Co₃Al₈ [C2/m], V_Al⁰ center (site 4 of 4), 33-atom host supercell, Co-rich regime; DFT-PBE (remark: doubtful: it includes the strain energy of another functional's geometry); energy of formation -0.4 eV
TiGeSi₂N₄O₂ [P1]; optB86b-vdW; ΔE_mix vs. Cc GeSiN₂O and Cc TiSiN₂O 9.247 meV/atom